Simulation summary

crystal  symmetry  theory  bulk elastic modulus [GPa]
MgCd2ZnO4  P3m1  SevenNet-0+D3(BJ) (machine-learned potential)  108